Computed values

B-tantala, no spin
functional: r²SCAN+rVV10
bulk modulus B: 142 GPa

CoB₂O₆FN (R3, no. 146)
functional: r²SCAN+U+rVV10
bulk modulus B: 50 GPa

CaScO2 (R-3m)
functional: DFT (r2SCAN)
bulk modulus B: 153 GPa

Sn₂Al₃F₁₇ (C2/c, no. 15)
functional: DFT (r2SCAN)
bulk modulus B: 48 GPa

CuFeCr4S8 (F-43m)
functional: DFT (r2SCAN)
bulk modulus B: 95 GPa

sodium hexafluoroantimonate(V) (Fm-3m, no. 225)
functional: DFT (r2SCAN)
bulk modulus B: 25 GPa

RuY₂LuGdBr₅ (P1, no. 1)
functional: r²SCAN+U
bulk modulus B: 22 GPa

AlBe₉Fe₆Nb₃Sc₅ (R3m, no. 160)
functional: DFT (PBEsol)
bulk modulus B: 139 GPa

Os₂Fe₂LaSr₂KO₁₂ (P4/mmm, no. 123)
functional: r²SCAN+U
bulk modulus B: 184 GPa

Cu₂LiO₂ (Pnma, no. 62)
functional: r²SCAN+U
bulk modulus B: 103 GPa

C₁₄H₈N₂Se (P2₁, no. 4)
functional: r²SCAN+D4
bulk modulus B: 10 GPa

PtNi (I4₁/amd, no. 141)
functional: DFT (r2SCAN)
bulk modulus B: 233 GPa

rutile GeO2 (P42/mnm)
functional: DFT (r2SCAN)
bulk modulus B: 252 GPa
experiment: bulk modulus = 258.85 GPa (rutile, 293 K, adiabatic, Hill average of single-crystal constants, ultrasonic pulse)

Ni₃CoMn₃Mg (Pmmm, no. 47)
functional: DFT (r2SCAN)
bulk modulus B: 152 GPa

inverse spinel nickel aluminum oxide (P4₁22, no. 91)
functional: DFT (PBEsol)
bulk modulus B: 220 GPa

GaCo₂Ge (Fm-3m, no. 225)
functional: DFT (r2SCAN)
bulk modulus B: 182 GPa